DFT results

MEAM (force field) run on Ni3Co2Fe5 [No. 10] finished: Hill shear modulus = 50.92 GPa, aggregate Young's modulus Y (VRH) = 140.9 GPa, VRH Poisson's ratio = 0.384, polycrystalline longitudinal elastic wave velocity vl = 5.705 km s⁻¹, vt (polycrystal) = 2.479 km s⁻¹, Debye temperature from elastic wave velocities = 369.4 K
PET-OMAD-S (machine-learned potential) run on NbTaP2 [No. 156] finished: bulk elastic modulus = 178 GPa